Simulation summary

CuPt-ordered GaAs0.5Sb0.5 (R3m, no. 160), (11-20) facet, 8.3 Å film by DFT (PBEsol) -> surface energy 0.56 J/m2
rhombohedral Cd2AsCl (R3m, no. 160), (11-20) facet, 6.6 Å film by DFT (PBEsol) -> surface energy 0.19 J/m2
monoclinic LaYO3 (lanthanum yttriate) (P21/m, no. 11), (010) facet, 3.7 Å film by vdW-DF-C09 -> surface energy 1.30 J/m2
orthorhombic Co2PtAl (Pmmm, no. 47), (110) facet, 4.3 Å film by EAM (force field) -> surface energy 1.95 J/m2
orthorhombic Ta2O5 (ditantalum pentoxide) (Cmmm, no. 65), (010) facet, 6.5 Å film by DFT (PBEsol) -> surface energy 0.78 J/m2
MoPt2-type VPt2 (Immm, no. 71), (010) facet, 9.6 Å film by MEAM (force field) -> surface energy 2.70 J/m2
wurtzite ZnSe (P63mc), (10-10) surface, 3.4 Å film by DFT (PBEsol) -> surface energy 0.32 J/m2; vs lab value: ZnSe (F-43m): surface energy = 0.6 J/m² ((110) face, fracture energy, fracture experiments)
cubic NaAgO (F-43m, no. 216), (110) facet, 7.9 Å film by DFT (PBE) (remark: doubtful: it includes the strain energy of another functional's geometry) -> surface energy 0.11 J/m2
Ta2Si (I4/mcm), (101) surface, 7.9 Å film by DFT (PBE) -> surface energy 2.56 J/m2
orthorhombic ordered Hf0.5Zr0.5C (Pmmn, no. 59), (010) facet, 9.3 Å film by DFT (PBEsol) -> surface energy 1.92 J/m2
tetragonal Li3Cl2I (I4/mmm, no. 139), (100) facet, 7.8 Å film by PET-OMAD-S (machine-learned potential) -> surface energy 0.16 J/m2
β-trigermanium tetranitride (P63/m, no. 176), (0001) facet, 7.8 Å film by PET-OMat-S (machine-learned potential) -> surface energy 1.95 J/m2